DFT results

formula & system & functional & remark & electronic reaction energy [eV] & reaction free energy with each gas at 1 bar (200 °C) [eV] & reaction free energy with each gas at 1 bar (300 °C) [eV] & reaction free energy with each gas at 1 bar (400 °C) [eV] \\
\hline
reaction NiCp(NO)(g) + 2 SiH2I2(g) → NiSi(s) + CpH(g) + SiI4(g) + 1/2 H2(g) + 1/2 N2(g) + H2O(g) & - & RPBE//rev-vdW-DF2 & this method missed its lab check, putting depositions too far uphill & -3.10 & -3.42 & -3.51 & -3.61 \\
reaction NbH3Cp2(g) + 2 SiH3N(CH3)2(g) → NbSi2(s) + 2 CpH(g) + 2 CH3NCH2(g) + 9/2 H2(g) & - & optB88-vdW//rev-vdW-DF2 & this method missed its lab check, putting depositions too far uphill & 2.50 & -1.31 & -2.02 & -2.73 \\
reaction Zr(CH3O)(MeCp)2(CH3)(g) + 2 SiHCl3(g) + H2(g) → ZrSi2(s) + MeCpH(g) + cyclo[C(CH2)CHCHCHCH](g) + 1/2 C2H4(g) + HCHO(g) + 6 HCl(g) & MeCpH: 1-methylcyclopentadiene & optB88-vdW//rev-vdW-DF2 & this method missed its lab check, putting depositions too far uphill & 9.58 & 5.41 & 4.63 & 3.86 \\
the reaction 2 Co(iPr-amd)2(g) + SiH2I2(g) → Co2Si(s) + 2 HiPr-amd(g) + 2 CH3CH(CH3)NCCH2(g) + 2 CH3CN(g) + C2H4(g) + 2 H2(g) + 2 HI(g) & HiPr-amd: N,N'-diisopropylacetamidine, iPr-amd: N,N'-diisopropylacetamidinate & optB88-vdW//rev-vdW-DF2 & this method missed its lab check, putting depositions too far uphill & 4.62 & -2.49 & -3.78 & -5.06 \\
the reaction 7 Al(CH3CH(CH2)CH3)3(g) + Zr(N(CH3)2)4(g) → ZrAl3(s) + 4 Al(CH3CH(CH2)CH3)2(N(CH3)2)(g) + 13 CH3C(CH2)CH3(g) + 13/2 H2(g) & - & rev-vdW-DF2 & this method missed its lab check, putting depositions too far uphill & 7.23 & -5.13 & -7.34 & -9.55 \\
reaction NiCl$_{2}$(g) + HCHO(g) → Ni(s) + CO(g) + 2 HCl(g) & - & optB88-vdW//rev-vdW-DF2 & this method missed its lab check, putting depositions too far uphill & -0.90 & -1.53 & -1.63 & -1.73 \\
reaction Cu(acac)2(g) + O3(g) → Cu(s) + Hacac(g) + CH3C(O)CHO(g) + CH2CO(g) + O2(g) & Hacac: acetylacetone (enol), acac: acetylacetonate & rev-vdW-DF2 & this method missed its lab check, putting depositions too far uphill & -1.44 & -3.30 & -3.65 & -3.99 \\
the reaction Co(iPr-dad)2(g) + 2/3 Si3H8(g) → CoSi2(s) + 4 CH3CCH(g) + 4 HCN(g) + 26/3 H2(g) & iPr-dad: 1,4-diisopropyl-1,4-diazabutadiene & rev-vdW-DF2 & this method missed its lab check, putting depositions too far uphill & 14.26 & 1.77 & -0.39 & -2.57 \\
reaction Sc(Me-amd)Cp2(g) + 3/2 SiH3N(CH3)2(g) → ScSi(s) + 27/4 C2H4(g) + 7/2 HCN(g) + 1/2 SiH4(g) & Me-amd: N,N'-dimethylacetamidinate & optB88-vdW//rev-vdW-DF2 & this method missed its lab check, putting depositions too far uphill & 10.11 & 3.38 & 2.09 & 0.83 \\
the reaction Ni(Me-amd)2(g) + Si2H6(g) → NiSi2(s) + 2 HMe-amd(g) + 2 H2(g) & HMe-amd: N,N'-dimethylacetamidine, Me-amd: N,N'-dimethylacetamidinate & rev-vdW-DF2 & this method missed its lab check, putting depositions too far uphill & -2.89 & -3.81 & -4.02 & -4.23 \\
reaction Co(iPr-amd)2(g) + 2 BH3(g) → Co(s) + 2 BH2N(C(CH3)(NCH(CH3)2))(CH(CH3)2)(g) + H2(g) & iPr-amd: N,N'-diisopropylacetamidinate & r2SCAN+rVV10//rev-vdW-DF2 & this method missed its lab check, putting depositions too far uphill & -4.17 & -4.13 & -4.13 & -4.13 \\
the reaction 5 Al(CH3CH(CH2)CH3)3(g) + NiCp2(g) → NiAl3(s) + 2 Al(CH3CH(CH2)CH3)2Cp(g) + 11 CH3C(CH2)CH3(g) + 11/2 H2(g) & - & rev-vdW-DF2 & this method missed its lab check, putting depositions too far uphill & 4.42 & -5.88 & -7.71 & -9.54 \\
reaction 5 Ti(CH3)Cl3(g) + 18 SiH3N(CH3)2(g) → Ti5Si3(s) + 18 CH3NCH2(g) + 15 SiH3Cl(g) + 11 H2(g) + 5 CH4(g) & - & rev-vdW-DF2 & this method missed its lab check, putting depositions too far uphill & 23.24 & 4.35 & 1.05 & -2.28 \\
reaction Ru(dmpd)2(g) + 1/2 CH3OH(g) → Ru(s) + 2 Hdmpd(g) + 1/2 CO(g) & Hdmpd: 2,4-dimethyl-1,3-pentadiene, dmpd: 2,4-dimethylpentadienyl & optB88-vdW//rev-vdW-DF2 & this method missed its lab check, putting depositions too far uphill & -0.51 & -1.73 & -1.97 & -2.22 \\
overall reaction 5 Mo(CO)6(g) + 3 SiH4(g) ⟶ Mo5Si3(s) + 30 CO(g) + 6 H2(g) & - & r2SCAN+rVV10//rev-vdW-DF2 & this method missed its lab check, putting depositions too far uphill & 22.47 & 2.14 & -1.71 & -5.53 \\
reaction Ti(CH3)2Cp2(g) + 4 SiH3Cl(g) → TiSi2(s) + 2 SiCl2(g) + 5 C2H4(g) + 2 CH4(g) & - & RPBE//rev-vdW-DF2 & this method missed its lab check, putting depositions too far uphill & -0.20 & -2.72 & -3.34 & -3.95 \\
reaction MoO2Cl2(g) + 5 N2H4(g) → MoN(s) + 7 H2(g) + 9/2 N2(g) + 2 HCl(g) + 2 H2O(g) & - & optB88-vdW//rev-vdW-DF2 & this method missed its lab check, putting depositions too far uphill & -1.99 & -9.68 & -10.86 & -12.07 \\
reaction HfCpCl3(g) + SiH4(g) → HfSi(s) + CpH(g) + 3 HCl(g) & - & r2SCAN+rVV10//rev-vdW-DF2 & this method missed its lab check, putting depositions too far uphill & 4.02 & 2.82 & 2.57 & 2.33 \\
reaction 3/2 Pt(s) + O2(g) → 1/2 Pt3O4(s) & - & optB88-vdW//rev-vdW-DF2 & not checked against measurements & -2.13 & -1.19 & -1.00 & -0.82 \\
reaction Cu(P(CH3)3)(acac)(g) + 2 Al(CH3)3(g) → CuAl(s) + Al(acac)(CH3)2(g) + P(CH3)3(g) + 4 CH3(g) & acac: acetylacetonate & optB88-vdW//rev-vdW-DF2 & this method missed its lab check, putting depositions too far uphill & 4.37 & 2.30 & 1.94 & 1.58 \\
the reaction 3 NiCp(NO)(g) + AlCl3(g) → Ni3Al(s) + 6 C2H2(g) + 3 CO(g) + 3/2 N2(g) + 3 HCl(g) & - & optB88-vdW//rev-vdW-DF2 & this method missed its lab check, putting depositions too far uphill & 10.94 & 2.78 & 1.28 & -0.23 \\
reaction Pt(CH3)3Cp(g) + 8 (CH3)2NNH2(g) → Pt(s) + 8 CH3NCH2(g) + 8 HCN(g) + 15 H2(g) & - & optB88-vdW//rev-vdW-DF2 & this method missed its lab check, putting depositions too far uphill & 12.84 & -6.14 & -9.23 & -12.37 \\
reaction 2 Ni(iPr-amd)2(g) + SiHCl3(g) + 7 H2(g) → Ni2Si(s) + 4 CH3CH(CH3)NCHCH3(g) + 6 C2H4(g) + 3 HCl(g) + 4 NH3(g) & iPr-amd: N,N'-diisopropylacetamidinate & r2SCAN+rVV10//rev-vdW-DF2 & this method missed its lab check, putting depositions too far uphill & 3.27 & -3.05 & -4.41 & -5.74 \\
reaction RuCp2(g) + 6 AlH3(N(CH3)3)(g) → RuAl6(s) + 6 N(CH3)3(g) + 5 C2H4(g) + 4 H2(g) & - & rev-vdW-DF2 & this method missed its lab check, putting depositions too far uphill & -2.28 & -7.27 & -8.37 & -9.47 \\
reaction Ti(CH3CH(CH3)O)4(g) + 7/2 N2H4(g) → TiN(s) + 4 CH3C(CH3)O(g) + 6 NH3(g) & - & r2SCAN+rVV10//rev-vdW-DF2 & this method missed its lab check, putting depositions too far uphill & -2.40 & -7.15 & -8.03 & -8.90 \\
Ir(CH$_{2}$CHCH$_{2}$)$_{3}$(g) + 3/2 CH$_{3}$OH(g) → Ir(s) + 3 CH$_{3}$CHCH$_{2}$(g) + 3/2 HCHO(g) & - & RPBE//rev-vdW-DF2 & this method missed its lab check, putting depositions too far uphill & -1.02 & -2.99 & -3.36 & -3.73 \\
reaction RhH(PF3)4(g) + Al(N(CH3)2)3(g) → RhAl(s) + HN(CH3)2(g) + 4 PF3(g) + 2 CH3NCH2(g) + H2(g) & - & RPBE//rev-vdW-DF2 & this method missed its lab check, putting depositions too far uphill & 1.79 & -3.15 & -4.06 & -4.96 \\
W(CO)$_{6}$ (g) + 6 N$_{2}$O (g) = W (s) + 6 CO$_{2}$ (g) + 6 N$_{2}$ (g) & - & RPBE//rev-vdW-DF2 & this method missed its lab check, putting depositions too far uphill & -16.32 & -19.58 & -20.21 & -20.85 \\
reaction Mo(PF$_{3}$)$_{6}$(gas) + 4 SiHCl$_{3}$(gas) ⟶ MoSi$_{2}$(solid) + 2 SiCl$_{4}$(gas) + 6 PF$_{3}$(gas) + 4 HCl(gas) & - & RPBE//rev-vdW-DF2 & this method missed its lab check, putting depositions too far uphill & 3.51 & -1.97 & -3.01 & -4.03 \\
reaction 3 MoO2Br2(g) + 4 NH3(g) → Mo(s) + 2 MoOBr3(g) + 2 H2(g) + 2 N2(g) + 4 H2O(g) & - & optB88-vdW//rev-vdW-DF2 & this method missed its lab check, putting depositions too far uphill & 3.96 & 1.39 & 0.96 & 0.52 \\
reaction 18/5 CuAl(s) + Al(C2H5)3(g) → 2/5 Cu9Al4(s) + 3/4 Al4C3(s) + 15/4 CH4(g) & - & rev-vdW-DF2 & this method missed its lab check, putting depositions too far uphill & -2.62 & -4.14 & -4.41 & -4.67 \\
the reaction 2 Mo(C6H6)2(g) + (CH3)3CNH2(g) → Mo2N(s) + 5/2 C6H6(g) + CH3C(CH2)CH3(g) + 3 CH2CCH2(g) & - & optB88-vdW//rev-vdW-DF2 & this method missed its lab check, putting depositions too far uphill & 1.68 & -1.87 & -2.53 & -3.19 \\